r2SCAN+rVV10 predicts that initially clean W(110) after adsorption of 10.6 Br atoms per nm² (0.85 nm² cell) (remark: from a provisional projection) has a ⟨ICOHP⟩ of intact W–W back bonds, before modification, surface W sites taking up 2 added Br of -2.60 eV and an avg. ICOHP (W–W back bonds, intact), after modification, surface W bound to 2 added Br of -2.40 eV.